{"formula": "La3S7Ta", "sg": "Cmcm", "case": "+2% equibiaxial strain in (001)", "xc": "DFT-HSE06", "computed band gap Eg [eV]": 1.98}